[DFT-HSE06] SnSi2O6 (space group C2) (remark: doubtful: it includes the strain energy of another functional's geometry): ΔE_mix vs. P3221 SiO2 and P3221 SnO2 = 2.932 meV/atom